DFT results

ZnIn2SnSb4 (space group #121) was studied in DFT-HSE06, where its calculated band gap equals 0.39 eV.

stannite Ag2ZnGeSe4 was studied in DFT-HSE06, where its calculated band gap equals 0.82 eV.

RhZnAl2 (space group #194) was studied in DFT-r2SCAN, where its calculated band gap equals 0.00 eV.

ordered Hf0.5Ti0.5O2 (space group #18) was studied in DFT-HSE06, where its calculated band gap equals 4.34 eV. When Hf0.5Ti0.5O2 (orthorhombic, Pbcn) is measured, the optical gap is 3.42 eV (film, annealed, indirect allowed transition, XPS Hf:Ti 0.38:0.62, optical absorption).